* orthorhombic rhodium silicide (RhSi) (#62), Ar at a vacancy trap on the Si sublattice, Ar with 6 Rh and 4 Si neighbors: r2SCAN net Bader charge of argon -0.10 e, QTAIM atomic basin volume of Ar 14.5 Å^3